## Mn3Cr3W2O16 in P1
r2SCAN+U shifted to the HSE06 gap results
calculated offset of the absorption onset above the band gap: 0.08 eV
photon energy hν at the 10 per micron onset of direct absorption: 2.84 eV
α_dir(589 nm): 2.1 per μm
ideal solar cell efficiency η (thickness L = 0.5 μm, direct absorption): 21.2 %

## Sr₃Cu₂Cd₂P₄ in P3̄m1, trigonal
r2SCAN shifted to the HSE06 gap results
calculated offset of the absorption onset above the band gap: 0.85 eV
photon energy hν at the 10 per micron onset of direct absorption: 2.39 eV
α_dir(589 nm): 3.6 per μm
ideal solar cell efficiency η (thickness L = 0.5 μm, direct absorption): 17.2 %

## Na2MnBr6 in P21/c
r2SCAN+U+rVV10 shifted to the HSE06 gap results
calculated offset of the absorption onset above the band gap: 0.17 eV
photon energy hν at the 10 per micron onset of direct absorption: 1.37 eV
α_dir(589 nm): 19 per μm
ideal solar cell efficiency η (thickness L = 0.5 μm, direct absorption): 27.7 %

## Rb₂Pt₃USe₆ in Fmmm, orthorhombic
r2SCAN+rVV10 shifted to the HSE06 gap results
calculated offset of the absorption onset above the band gap: 0.09 eV
photon energy hν at the 10 per micron onset of direct absorption: 2.96 eV
α_dir(589 nm): 2.2 per μm
ideal solar cell efficiency η (thickness L = 0.5 μm, direct absorption): 21.2 %